Calculated properties

Q: What does HSE06 give for a 2D sheet of monoclinic MgP₂TiS₆ (C2) (1 layer thick) (remark: not the ground state)?
A: The magnetic moment is 0.20 μB/atom.

Q: What does GW (G0W0 from PBEsol) give for orthorhombic Si₂CO₆ (C222)?
A: The theoretical band gap is 8.85 eV.

Q: What does PBEsol give for orthorhombic Ni₅TiBSi₂ (Amm2)?
A: The density of states within about 0.4 eV of the Fermi level is 0.604 states/eV per atom.

Task: estimate the LAK result for a Vac(As)× center in trigonal Al₆As₂PSb₃ (P31m) (36 atoms per supercell) (remark: doubtful).
Answer: net spin moment of the cell 0.250 μB and largest spin moment on one atom 0.016 μB

Q: What does LDA give for a (101) slab of beta-Sn (I4₁/amd) (film thickness 17.0 Å)?
A: The work function is 4.36 eV.
Experiment gives Sn (I41/amd) a work function of 4.38 eV (average of many determinations).

Task: estimate the PBEsol result for a (100) slab of orthorhombic NbTiO₄ (Cmmm) (film thickness 9.9 Å).
Answer: surface energy 0.95 J/m2

Q: What does HSE06 give for a (001) slab of wolframite-type WMnO₄ (film thickness 5.0 Å)?
A: The electron affinity is 3.26 eV.

Task: estimate the AM05 result for a (001) slab of Si (H-passivated thin film, t = 15.0 Å).
Answer: ionization potential 4.81 eV

Task: estimate the PET-OMat-S (machine-learned potential) result for a Pb(Ga) center (site 2 of 4) in monoclinic Ga₈Ca₃ (C2/m) (sublattice concentration 1/24).
Answer: substitution energy 0.67 eV

Task: estimate the PBEsol result for Ag substituting for In in Ti2InC (P63/mmc) (25% Ag).
Answer: density of states within about 0.4 eV of the Fermi level 0.488 states/eV per atom

Task: estimate the PBE result for ScAl3N4 (Pm-3m).
Answer: volume 9.4 Å³/atom

Q: What does PBE give for a neutral Mn-on-In antisite in In2Mn2O7 (Fd-3m) (44-atom cell)?
A: The theoretical widest gap near the Fermi level is 0.302 eV and the theoretical gap between filled and empty levels is 0.302 eV.

Q: What does PBE give for an In(Si) center (next to 3 C) in rhombohedral CSi₃ (R3m) (sublattice concentration 1/21)?
A: The lattice constant a is 3.450 Å, the lattice constant c is 17.80 Å, the mean distance from the doped site to its 3 nearest neighbours is 2.347 Å and the change in volume per atom is 3.265 %.

Task: estimate the r2SCAN result for an As(Te) center in a sheet of PtTiSe₃Te (As doping level: 25%).
Answer: density of states within about 0.4 eV of the Fermi level 0.165 states/eV per atom

Q: What does PBE give for trigonal Zn₂CdO₃ (P3m1)?
A: The theoretical gap between filled and empty levels is 0.035 eV.

Task: estimate the PBE+D3(BJ) result for a 2D sheet of monoclinic SnTaSe₄ (P2/m) (2-layer-thick film).
Answer: cleavage energy 0.46 J/m2

Task: estimate the PBEsol result for a Sb(Ge) center in rhombohedral ordered Si₀.₅Ge₀.₅ (R3̄m) (sublattice concentration 1/14) (remark: doubtful).
Answer: substitution energy 0.90 eV

Q: What does PBE give for a Vac(Re)× center (site 1 of 2) in C14 Laves phase Re₂Zr (36 atoms per supercell)?
A: The mean outward shift of the defect site's first shell of neighbours is -0.058 Å and the largest shift of a host atom is 0.088 Å.

Q: What does HSE06 give for a S(Sn)× center in a sheet of SnS₂ (36 atoms per supercell)?
A: The ionization potential is 7.09 eV.

Q: What does PBEsol give for monoclinic K₃SbO₄ (P2/c)?
A: The lattice constant a is 6.530 Å, the lattice constant b is 7.349 Å and the lattice constant c is 5.691 Å.

Q: What does PBEsol give for a Vac(B)× center in hexagonal HfB₂ (24-atom cell, Hf-rich growth conditions)?
A: The formation energy is 2.16 eV.

Q: What does PBEsol give for the (11-20) surface of W2CO (P3m1) (4.4 Å film)?
A: The mean distance to the nearest neighbour is 1.967 Å, the distance between the film's outermost nuclei is 3.377 Å and the shortest distance between two atoms is 1.939 Å.

Q: What does PBEsol give for Ta3NbO10 (Pm)?
A: The energy of mixing from Ta2O5 and Nb2O5 in the Pbam structure is 0.609 meV/atom.

Q: What does PBE give for orthorhombic NbGaO₄ (Cmmm)?
A: The theoretical band gap is 1.56 eV.